At the r2SCAN+rVV10 level, one Ga atom on free-standing monolayer 1T-HfS2 with one S vacancy in the upper face (remark: not checked against measurements) shows a top-to-bottom penetration barrier (Eb) from the as-landed adsorbed state of 2.59 eV and a crossing barrier from the lower face to the upper face, with the landed adatom as initial state of 2.14 eV.